Computed values

- rock-salt ZrN [Fm-3m]: PBEsol E_form -1.93 eV atom⁻¹; vs experiment: formation enthalpy -365.5 kJ/mol (B1)